{"formula": "fergusonite YNbO4", "sg": "C2/c", "xc": "r2SCAN", "minimum matching area on GaN(0001) within 2% lattice mismatch [Å²]": 184, "lattice mismatch strain with the GaN(0001) substrate at the best simple match [%]": 10.1}
{"formula": "orthorhombic Mo3Ti", "sg": "Immm, #71", "xc": "r2SCAN", "minimum matching area on GaN(0001) within 2% lattice mismatch [Å²]": 70, "lattice mismatch strain with the GaN(0001) substrate at the best simple match [%]": 3.5}
{"formula": "monoclinic Mo5Ti", "sg": "C2/m, #12", "xc": "r2SCAN", "minimum matching area on GaN(0001) within 2% lattice mismatch [Å²]": 123, "lattice mismatch strain with the GaN(0001) substrate at the best simple match [%]": 7.0}